formula & symmetry & system & theory & remark & result \\
\hline
GaN (gallium(III) nitride) & - & iron incorporated on the gallium sublattice paired with lithium in an interstitial position (Fe$_{Ga}$–Li$_{i}$), charge +1, spin 5/2, about Cs symmetry, nucleus: N with 3 Ga at 1.94 to 1.95 Å and 1 Fe at 1.97 Å, 1.97 Å from the atom with the most spin & DD-PBE0 on HSE06 geometries & - & isotropic ¹⁴N hfcc 5.02 MHz; ¹⁴N anisotropic hyperfine constant b (A∥ = a + 2b) 0.97 MHz; e²Qq/h (¹⁴N) -0.66 MHz; site spin magnetisation (Voronoi-cell integration) 0.177 electrons \\
BN (boron nitride) & F$\bar{4}$3m, no. 216 & silicon in an interstitial position (Si$_{i}$), q = +2, without phonon-carrier scattering & r²SCAN + T-matrix and Boltzmann transport & this method missed its lab check on dopants that give free carriers; the defect's scattering is probably a little low; rough, as it's largely extrapolated to long waves & lattice thermal conductivity at room temperature for a defect concentration of 1 × 10²¹ cm⁻³ 58.3 W/(m·K) \\
thermally activated (plasma-free) ALD of CoSi$_{2}$ on CoSi$_{2}$(110) exposing both Co and Si, half-cycles in the order Co(CO)$_{3}$(NO), Si$_{3}$H$_{8}$ & - & doses: 10 Pa for 2 s then 100 Pa for 10 s, with 5 s purges & a mean-field microkinetic model on optB88-vdW//rev-vdW-DF2 (worse than guessing on published processes) & this model missed its lab check; the model has no sink for the precursor's carbon, so any that stays limits growth; saturation is unsure, as dense layers rebuild the surface; no growth of CoSi2, with solid Si3N4 favoured; that may be false, as this functional puts deposition too far uphill & net Co deposition per ALD cycle at 100 °C 0.00 atoms/nm²; net Si deposition per ALD cycle at 100 °C 0.00 atoms/nm²; net Co deposition per ALD cycle at 200 °C 0.00 atoms/nm²; net Si deposition per ALD cycle at 200 °C 0.00 atoms/nm²; net Co deposition per ALD cycle at 300 °C 0.00 atoms/nm²; net Si deposition per ALD cycle at 300 °C 0.00 atoms/nm² \\
Langmuir–Hinshelwood step RhCl(PF3)2* + H* → Rh(PF3)2* + HCl* on the (111) surface of Rh precovered with 5.1 H per nm² & - & slab cell with a surface area of 1.57 nm² & optB88-vdW//rev-vdW-DF2 & the same calculation in rev-vdW-DF2 missed its lab check on clean surfaces' barriers; it may split as it lands; the barrier may be too low, as DFT didn't follow the whole path; DFT didn't follow the whole path & activation energy relative to the separately adsorbed reactants 1.37 eV \\
amorphous InGaZnO4 with 6.9 OH per nm² & - & band of the O-H stretch of hydrogen-bonded OH bonded to Si (one mode per cell) at the reacting site after the step O-SiH3* + H2O → O-SiH2(OH)* + H2 (earlier: SiH3(NiPr2) binds at O-H and loses NiPr2 as HNiPr2), 1.2 nm² cell & DFT-PBEsol & such values missed their lab check in r2SCAN+rVV10; one small patch, and a learned potential made the glass; the product may have lower forms & harmonic wavenumber 2715 cm-1 \\
gaseous N(OH) & - & name: hydroxonitrogen & binary-encounter-Bethe (BEB) theory on G0W0 levels//ωB97X-D3(BJ) & not checked against measurements & ⟨σ$_{ion}$ v⟩ for Maxwellian electrons at kT_e = 2 eV 4.6e-17 m³/s; ⟨σ$_{ion}$ v⟩ for Maxwellian electrons at kT_e = 3 eV 4.3e-16 m³/s; ⟨σ$_{ion}$ v⟩ for Maxwellian electrons at kT_e = 5 eV 3.3e-15 m³/s; ⟨σ$_{ion}$ v⟩ for Maxwellian electrons at kT_e = 10 eV 2e-14 m³/s \\
a-MgSiO$_{3}$ & - & one N2 molecule, at the saddle point of the hop through one cell's limiting aperture, centered 1.95 Å from the closest atom of the undeformed glass, nearest contact N–O 2.28 Å & r²SCAN+rVV10 & a learned potential made the glass; bonds of the glass change; a lower path may be missing & net molecular charge (Bader) -0.14 e; internuclear distance of the molecule's bond 1.115 Å; largest shift in position of a host atom 0.84 Å; strain energy of the glass network 1.30 eV \\
pristine MgO(100) & - & ordered monolayer of the alcohol C4H10O (R-OH → RO* + H*, R = butyl, H* on a surface anion) & optB88-vdW on rev-vdW-DF2 geometries & not checked against measurements; a small difference, which magnifies errors; at one density or more, protons moved, so the layer isn't quite the equation's product & differential reaction energy per molecule from 3.25 to 3.79 molecules/nm² (negative = favorable) -0.9 eV; differential reaction energy per molecule from 3.79 to 4.55 molecules/nm² (negative = favorable) -1.4 eV \\
H transfer to the surface (Si$_{2}$H$_{6}$* → SiH$_{3}$SiH$_{2}$* + H*) on the Si-terminated Mo$_{3}$Si(110) slab with a preadsorbed I layer of 5.9 atoms nm⁻² & - & slab area 1.35 × 10⁻¹⁴ cm² per cell & harmonic transition-state theory on RPBE//rev-vdW-DF2 & it may split as it lands; getting through the layer probably has a higher barrier; the reactant is unbound in this method, so this means little & log10 of the forward rate constant in s⁻¹ at 200 °C -1.1; log10 of the forward rate constant in s⁻¹ at 300 °C 0.9; log10 of the forward rate constant in s⁻¹ at 400 °C 2.3 \\
SiO$_{2}$ layer on Si$_{0.75}$Ge$_{0.25}$(001) strained to match silicon in-plane & - & Si dangling bond (backed by two Si and one Ge, a model of the Pb1 centre) near the interface, 1.0 Å into the Si0.75Ge0.25 from interface 1, total charge 0, reaction: Si-H → bare Si + H on a nearby anion & HISS + transition-state theory with a kT/h prefactor & one path at one site in one model; the same calculation in HSE06 missed its lab check & log10(k$_{f}$/s⁻¹) with zero-point energy correction at 125 °C -24.7; log10(k$_{f}$/s⁻¹) with zero-point energy correction at 400 °C -9.1; base-10 logarithm of the reverse rate constant (s⁻¹) including zero-point energy at 125 °C 10.1; base-10 logarithm of the reverse rate constant (s⁻¹) including zero-point energy at 400 °C 11.5 \\
amorphous mixed oxide of indium, gallium and zinc in the atomic proportions 5:1:3 & - & O atom (bonded to 3 In and 1 Zn; 3.32 Å from the defect) at an O vacancy (charge 0; the missing O was bonded to 2 In and 2 Zn; nearest metals Zn at 1.5 Å, In at 1.9 Å, In at 2.0 Å, Zn at 2.9 Å and Zn at 3.5 Å) & HSE06 on r²SCAN geometries & such values missed their lab check; a learned potential made the glass; the structure isn't a minimum in HSE06 & nuclear quadrupole coupling constant C_Q of ¹⁷O -1.54 MHz \\
quartz-type germanium oxide & - & hafnium incorporated on the germanium sublattice paired with hydrogen in an interstitial position (Hf$_{Ge}$–H$_{i}$), charge +1, atom: O with 1 H at 1.02 Å, 1 Ge at 1.83 Å and 1 Hf at 2.08 Å, 1.0 Å from the defect & r²SCAN ΔSCF & such values missed their lab check & O 1s core-electron binding energy shift (ΔCEBE) relative to the pristine lattice 2.36 eV; O 1s initial-state CLS vs. defect-free bulk 1.99 eV; final-state contribution to the O 1s core-level shift relative to the perfect crystal 0.37 eV \\